First-principles data

Task: estimate the DFT-r2SCAN result for the (001) surface plane of Sn₃InIr₂Ba₂ [Cm] (Sn termination above BaIr).
Answer: vacuum work function 3.8 eV

Task: estimate the r²SCAN+rVV10 result for a neutral V_Te center in stannite-type HgCu₂SiTe₄ (tellurium-rich environment) (remark: ends as Hg on Te's site beside a vacancy of Hg).
Answer: ΔE_f 1.9 eV

Task: estimate the DFT-HSE06 result for the (100) surface of Bi3InSn2Se8 [C2/m] (ending in Sn over 2 Se, from the bulk band edges).
Answer: E_vac − E_CBM 4.1 eV

Q: What does DFT-HSE06 give for the (100) surface plane of ZnMgLa₂S₅ [Cmc2₁] (ZnMgLa2S5 termination above ZnMgLa2S5, from the bulk band edges)?
A: The ionisation energy is 5.4 eV.

Task: estimate the r²SCAN+rVV10 with HSE06 band edges result for S vacancy in HgCd2SeS2 [Cmc21] (in the growth that favours it most) (remark: further charges may be stable).
Answer: midgap formation energy 1.45 eV

Q: What does r²SCAN+rVV10 give for PbBr₃ [C2/m]?
A: The Br–Br nearest-neighbor distance is 2.44 Å and the nearest-neighbour bond length d(Pb–Br) is 2.89 Å.

Task: estimate the DFT-HSE06 result for BeTe [R-3m].
Answer: computed single-layer band gap 2.70 eV

Task: estimate the r²SCAN with HSE06 band edges result for a B_C center in Y₄C₇ [P2₁/c] (reduced coordinates (0.3, 0.65, 0.24), position 4e) (remark: further charges may be stable).
Answer: charge-state transition level (−1/+3) referenced to the VBM 0.01 eV and charge-state transition level (−1/+3) under the CBM 1.17 eV

Task: estimate the DFT-r2SCAN result for the (100) surface plane of orthorhombic Zr₂WO₁₂P₂ (O termination above O, O and P, from the bulk band edges).
Answer: ionisation energy 8.5 eV

Q: What does r²SCAN+rVV10 give for the (100) surface plane of GeTe₂ [C2/c] (Te termination above Ge)?
A: The change in distance of the outermost Te atoms from the slab midplane on relaxation is 0.10 Å.

Q: What does DFT-r2SCAN give for a neutral V_Ta center in Rh₅TaSc₄ [P4/mmm] (tantalum-rich environment)?
A: The unrelaxed defect formation energy is 1.37 eV and the change in total magnetization is 0.0 μB.

Q: What does DFT-r2SCAN give for the C_S-Ti_Mo complex in 2H-MoS₂ [P6₃/mmc]?
A: The charge-state transition level (−1/0) referenced to the VBM is 0.10 eV and the charge-state transition level (−2/−1) referenced to the VBM is 0.56 eV.

Q: What does DFT-r2SCAN give for the (101) surface plane of Zn₂CaSrF₈ [I4̄] (F termination above Zn, F, F and SrF, from the bulk band edges)?
A: The E_vac − E_CBM is 2.8 eV.

Q: What does DFT-r2SCAN give for the (01-12) surface of Cr5Al2C3 [R-3m] (ending in Al over Cr, Cr, C and CrC)?
A: The vacuum work function is 4.4 eV.

Q: What does r²SCAN with HSE06 band edges give for a V_O center in BiY₃O₃ [C2/m] (4i site, fractional coordinates 0.34, 0, 0.99, growth regime where this defect forms most readily) (remark: further charges may be stable)?
A: The defect formation energy of the 0 charge state for E_F at the valence band edge is 0.27 eV, the defect formation energy of the -1 charge state for E_F at the valence band edge is 0.56 eV and the defect formation energy of the -2 charge state for E_F at the valence band edge is 1.00 eV.

Task: estimate the r²SCAN+rVV10 result for the (1-10) surface of CuC2NH2Br [P-1] (ending in H over H).
Answer: change in distance of the outermost H atoms from the slab midplane on relaxation -0.36 Å